Within transition-state theory on ωB97M-V//r2SCAN+rVV10, (cyclopentadienyl)tris(dimethylamido)hafnium adsorbed on a full inhibitor layer of trimethoxy(propyl)silane (bound by Si(nPr)(OMe)3 + H* → SiC5H13O2* + CH4O; 2.8 per nm²) on amorphous SiO2 with 4.1 OH per nm² (1.45 nm² cell) (remark: not checked against measurements; one patch of a glass that a learned potential made; the slab has a lower form; with estimated vibrations) is found to have a log10 of the rate constant of molecular desorption in s⁻¹ (150 °C) of 10.9 and a log10 of the rate constant of molecular desorption in s⁻¹ (250 °C) of 12.5.
Bis(tert-butylimido)bis(dimethylamido)molybdenum adsorbed on a full inhibitor layer of (dimethylamino)trimethylsilane (bound by SiMe3(NMe2) → SiC5H14N* + ½ H2; 2.0 per nm²) on bare W(110) (1.48 nm² cell) was studied in transition-state theory on r2SCAN+rVV10 (remark: not checked against measurements; with estimated vibrations), where its log10 of the rate constant of molecular desorption in s⁻¹ (150 °C) equals 12.7.
Tetrakis(dimethylamido)hafnium adsorbed on a full inhibitor layer of (dimethylamino)trimethylsilane (bound by SiMe3(NMe2) → SiC3H9* + C2H6N*; 1.3 per nm²) on bare C54-phase TiSi<sub>2</sub>(001) (slab cell with a surface area of 1.57 nm²) was studied in transition-state theory on r2SCAN+rVV10 (remark: not checked against measurements; the slab has a lower form; with estimated vibrations), where its log10 of the rate constant of molecular desorption in s⁻¹ (150 °C) equals 11.9.
H2 adsorbed on a full inhibitor layer of butylphosphonic acid (bound by BuPO3H2 + OH* → PC4H10O3* + H2O; 4.5 per nm²) on hydroxylated monoclinic ZrO<sub>2</sub>(-111) facet bearing 4.5 bridging OH groups per square nanometer (slab cell with a surface area of 1.33 nm²) was studied in transition-state theory on ωB97M-V//r2SCAN+rVV10 (remark: r2SCAN+rVV10 missed its lab check on layers' densities and losses; the reference surface relaxed to a lower form), where its log10 of the rate constant of molecular desorption in s⁻¹ (150 °C) equals 11.7, its log10 of the rate constant of molecular desorption in s⁻¹ (250 °C) equals 11.7, its log10 of the rate constant of molecular desorption in s⁻¹ (350 °C) equals 11.7 and its log10 of the rate constant of molecular desorption in s⁻¹ (450 °C) equals 11.6.
Within transition-state theory on rev-vdW-DF2//r2SCAN+rVV10, MoOF4 adsorbed on bare Pt(111) surface (slab cell with a surface area of 1.07 nm²) (remark: this method missed its lab check on desorption; its electronic state is in doubt) is found to have a log10 of the rate constant of molecular desorption in s⁻¹ (150 °C) of 12.6.
HfCl4 adsorbed on a full inhibitor layer of pivalic acid (bound by tBuCOOH → C5H9O2* + ½ H2; 3.8 per nm²), less one molecule per cell, on bare Ru(0001) surface (slab cell with a surface area of 1.57 nm²) was studied in transition-state theory on rev-vdW-DF2//r2SCAN+rVV10 (remark: not checked against measurements; it binds more strongly between the inhibitors; with estimated vibrations), where its log10 of the rate constant of molecular desorption in s⁻¹ (150 °C) equals 12.5.
Tetrakis(dimethylamido)hafnium adsorbed on a full inhibitor layer of aniline (bound by aniline → C6H6N* + ½ H2; 4.5 per nm²), less one molecule per cell, on clean TiN(100) (slab cell with a surface area of 1.78 nm²) was studied in transition-state theory on r2SCAN+rVV10 (remark: not checked against measurements; with estimated vibrations), where its log10 of the rate constant of molecular desorption in s⁻¹ (150 °C) equals 12.0.
Tetrakis(tert-butoxo)hafnium adsorbed on a full inhibitor layer of acetylacetone (enol) (bound by Hacac + NH2* → C5H7O2* + NH3; 3.4 per nm²) on a-Si<sub>3</sub>N<sub>4</sub> with an areal density of 4.3 per nm² for NH<sub>2</sub> and 4.3 per nm² for NH (slab cell with a surface area of 1.16 nm²) was studied in transition-state theory on rev-vdW-DF2//r2SCAN+rVV10 (remark: not checked against measurements; crowded by its periodic images; one patch of a glass that a learned potential made; the slab has a lower form; with estimated vibrations), where its log10 of the rate constant of molecular desorption in s⁻¹ (150 °C) equals 11.5.